Task: estimate the r²SCAN result for B2O3 [R3].
Answer: maximum thickness-mode coupling k_t² for longitudinal bulk acoustic waves 0.1 %, maximum longitudinal piezoelectric constant e_33 0.03 C/m2, largest thin-film transverse piezoelectric coefficient e31,f 0.04 C/m2, largest ratio of the squared effective piezoelectric coefficient e31,f to the absolute permittivity 0.0 GPa, hydrostatic piezoelectric coefficient d_h 1.6 pC/N and algebraically smallest principal piezoelectric strain constant under a polar-axis field -0.2 pC/N